HSE03+SOC run on BaCuSO (space group Pmmm), uniaxial [001] strain of +1.5% finished: theoretical band gap = 0.0 eV
hybrid DFT (HSE06) run on Cs2Sr2PAs (space group P4mm) finished: lattice constant a = 5.431 Å, lattice constant c = 8.211 Å, density = 3.750 g/cm³, mean distance to the nearest neighbour = 3.254 Å
rVV10 run on RhNi4 (space group I4/mmm) (remark: without LO-TO splitting) finished: highest zone-center phonon = 267 cm-1
DFT (PBEsol) run on TiVO4 (space group Pmn21), on the lattice of VWO4 finished: magnetic moment = 0.2 μB/atom